formula  symmetry  case  theory  remark  DMFT resistivity at 600 K [μΩ·cm]  thermoelectric power calculated within DMFT at 600 K [μV K⁻¹]
LaCoN2  I-42d  double counting: following, bands: r2scan, kelvin: 600  r2SCAN+DMFT at 600 K, paramagnetic, with an assumed rate for phonons  with mostly assumed scattering  211  -15